DFT results

With HSE06 ΔSCF on r2SCAN geometries, we obtain for a metal with a share of the trapped electrons at an O vacancy holding one H (charge -1; with two electrons trapped on metals) in amorphous InGaZnO4 (cooled at 3 K/ps) (remark: not checked against measurements; a learned potential made the glass; without the cell's charged background, about 0.2 eV higher per unit of positive charge; some sites may ionize in a larger cell; some sites include a lasting rearrangement of the glass; most sites are probably less stable than at charge +1) a core-level In 3d binding-energy shift (relative to its element's mean in the defect-free film, mean over the 6 sites where it's bonded to 3 O) of -0.30 eV, a core-level In 3d binding-energy shift (relative to its element's mean in the defect-free film, mean over the 6 sites where it's bonded to 4 O) of -0.48 eV and a core-level In 3d binding-energy shift (relative to its element's mean in the defect-free film, mean over the 6 sites where it's bonded to 5 O) of -0.45 eV.

Calculations on an In atom (neighbours O at 2.04, 2.05, 2.15, 2.31 and 2.34 Å; nearest metal In at 3.32 Å; 2.58 Å from the defect) at interstitial H (charge +1; as a hydroxyl; nearest metals In at 2.6 Å, In at 2.7 Å, In at 2.8 Å, In at 2.9 Å and In at 3.0 Å) in amorphous In-Zn mixed oxide with a molar In-to-Zn ratio of 2:1 with r2SCAN ΔSCF (remark: not checked against measurements; a learned potential made the glass; without the cell's charged background, about 0.2 eV higher per unit of positive charge) yield a core-level In 3d binding-energy shift (relative to its element's mean in the defect-free film) of 0.42 eV.

Calculations on an In atom (with a share of the trapped electrons; neighbours O at 2.05, 2.09, 2.41 and 2.50 Å; nearest metal In at 2.86 Å; 4.44 Å from the defect) at interstitial H (charge -1; as a hydroxyl; nearest metals Zn at 2.4 Å, In at 2.6 Å, In at 2.7 Å, In at 3.0 Å and In at 3.3 Å) in amorphous oxide with a metal composition of In:Ga:Zn = 4:1:1 with LAK ΔSCF on r2SCAN geometries (remark: not checked against measurements; a learned potential made the glass; metals trap two of the electrons, and in HSE06 such forms are almost never as stable as charge +1; includes a lasting rearrangement of the glass; without the cell's charged background, about 0.2 eV higher per unit of positive charge) yield a core-level In 3d binding-energy shift (relative to its element's mean in the defect-free film) of -0.55 eV.

Calculations on an In atom (neighbours O at 2.07, 2.11, 2.11, 2.21 and 2.47 Å; nearest metal In at 3.05 Å; 2.14 Å from the defect) at an O vacancy (charge +2; the missing O was bonded to 3 In; nearest metals In at 2.1 Å, In at 2.1 Å, In at 2.7 Å, Zn at 3.0 Å and In at 3.8 Å) in amorphous In-Zn mixed oxide with a molar In-to-Zn ratio of 5:1 with r2SCAN ΔSCF (remark: not checked against measurements; a learned potential made the glass; without the cell's charged background, about 0.2 eV higher per unit of positive charge) yield a core-level In 3d binding-energy shift (relative to its element's mean in the defect-free film) of 0.58 eV.

Calculations on an In atom (with a share of the trapped electrons; neighbours O at 2.12, 2.13, 2.24 and 2.57 Å; nearest metal In at 2.86 Å; 1.87 Å from the defect) at an O vacancy (charge 0; the missing O was bonded to 4 In; nearest metals In at 1.9 Å, In at 2.1 Å, In at 2.3 Å, In at 2.8 Å and In at 3.9 Å) in In₂O₃ in the amorphous state with LAK ΔSCF on r2SCAN geometries (remark: not checked against measurements; a learned potential made the glass; the structure isn't a minimum in HSE06; it may ionize in a larger cell) yield a core-level In 3d binding-energy shift (relative to its element's mean in the defect-free film) of -0.34 eV.

Calculations on an In atom (neighbours O at 2.05, 2.06, 2.14, 2.24, 2.48 and 2.55 Å; nearest metal Ga at 3.05 Å; 2.73 Å from the defect) at interstitial H (charge +1; as a hydroxyl; nearest metals Zn at 2.3 Å, Ga at 2.6 Å, In at 2.6 Å, In at 2.7 Å and Ga at 2.9 Å) in amorphous oxide with a metal composition of In:Ga:Zn = 2:3:1 with r2SCAN ΔSCF (remark: not checked against measurements; a learned potential made the glass; without the cell's charged background, about 0.2 eV higher per unit of positive charge) yield a core-level In 3d binding-energy shift (relative to its element's mean in the defect-free film) of 0.22 eV.